First-principles data

Zr6Pd7Ga16 (Fm-3m) was studied in r²SCAN, where its calculated band gap equals 0.00 eV. Within r²SCAN+rVV10, the Mg2Be17(10-11) surface (R-3m) is found to have a work function of 4.29 eV. LaCuIn5 (P4/mmm) was studied in r²SCAN, where its density equals 7.52 g/cm³, its energy above competing phases equals 25 meV/atom, its cohesive energy equals 3.18 eV/atom and its states at Fermi level equals 0.43 per eV per atom. Within GGA-PBEsol, PtSbTe (P213) is found to have a volume of 23.3 Å³/atom.